Calculated properties

Calculations on ordered TiSi0.5Ge0.5 [Pmmm, No. 47] (biaxial ε∥ = +1.5%, (001) plane) with DFT (PBE) yield a calculated band gap of 0.00 eV.
Calculations on ZrN [P6_3/mmc, No. 194] (+3% (0001) biaxial strain, out-of-plane dimension fixed) with DFT-LDA yield a density of states within about 0.2 eV of the Fermi level of 0.251 states/eV per atom, an energy relative to the unstrained cell of 42.52 meV/atom and a mean in-plane stress, positive in tension of 18.51 GPa.
With r2SCAN meta-GGA, we obtain for CuNd2O4 [I4/mmm, No. 139] (biaxial ε∥ = +1.5%, (001) plane) a magnetic moment of 0.82 μB/atom.
Calculations on MoCrO6 [P4/mmm, No. 123] with DFT (PBEsol) yield a density of states within about 0.2 eV of the Fermi level of 0.476 states/eV per atom.
With DFT (PBEsol), we obtain for Cs2RbAsBr6 [Fm-3m] (+1.5% biaxial strain in the (001) plane) a hole mass (harmonic mean over directions) of 1.071 m_e, an energy relative to the unstrained cell of 1.921 meV/atom and a mean in-plane stress, positive in tension of 0.547 GPa.
With PET-OMat-S (machine-learned potential), we obtain for Sn2FeMn5 [Amm2, No. 38] (biaxial ε∥ = -2.4%, (010) plane) an energy relative to the unstrained cell of 12.63 meV/atom and a mean in-plane stress, positive in tension of -5.904 GPa.
Calculations on Zr2GeSiO8 [P-4m2, No. 115] (biaxial ε∥ = -1.5%, (100) plane) with DFT (PBEsol) yield a lattice constant c of 8.265 Å, a density of 2.348 g/cm³, a mean distance to the nearest neighbour of 1.721 Å, a shortest distance from Ge to its first shell of neighbours of 1.732 Å, a longest distance from Ge to its first shell of neighbours of 1.733 Å and a strain normal to the (100) plane of 2.025 %.
Calculations on ReWO6 [P4/mmm, No. 123] with PET-OMAD-S (machine-learned potential) yield an elastic constant C44 of 66.98 GPa.